Simulation summary

reaction HfCp2N* → HfCp2* + N* on Hf/N-terminated HfN(100) by rev-vdW-DF2 (remark: the barrier may be far too high, as the path may not begin at the reactant's lowest pose) -> d(Hf–N) at the transition state for the bond being cleaved 3.05 angstrom, TS imaginary mode frequency with a frozen slab (absolute value) 37 1/cm, Bader charge on the adsorbate in the transition state (net) -1.18 e, ΔE_ZPE‡ for the forward reaction 0.08 eV